hydroxylated α-cristobalite SiO2(101) (single silanols, 4.9 OH/nm²), O atom (in C6H17N2OZr; bonded to H and Zr; accepting an H bond from O) of the adsorbed product of the step O-Zr(NEtMe)3* + H2O → O-Zr(NEtMe)2(OH)* + HNEtMe (earlier: Zr(NEtMe)4 binds at O-H and loses NEtMe as HNEtMe), at a coverage of 0.61/nm²; r²SCAN ΔSCF on r²SCAN+rVV10 geometries (remark: its lab check passed, but had no case like this; the product may have lower forms); O 1s binding energy (referenced to the vacuum level of the adsorbate-free surface, calibrated to one measured line) 536.98 eV; ΔE_B(O 1s) relative to the substrate line -0.99 eV; ΔBE_initial(O 1s) vs. substrate peak -0.74 eV; final-state component of the O 1s CLS (referenced to the substrate line) -0.25 eV
N on O's site in amorphous In-Ga-Zn oxide (In:Ga:Zn = 4:1:1), at an O site originally bonded to In at 2.04 Å, In at 2.09 Å, In at 2.12 Å; HSE06 (remark: a learned potential made the glass; not checked against measurements, and a related check on crystals missed; a single hole may be bound too weakly; one site in one model); donor level (+1/0) below E_c 0.56 eV; acceptor level (0/-1) below E_c 0.10 eV; donor level (+1/0) above E_v 1.71 eV; acceptor level (0/-1) above E_v 2.18 eV